DFT results

Q: What does r2SCAN with HSE06 band edges give for Si(110) contacted by V3Si, with interfacial N (remark: this method failed its lab check)?
A: The E_c − E_F at the interface is 0.34 eV and the E_F − E_v at the interface is 0.78 eV.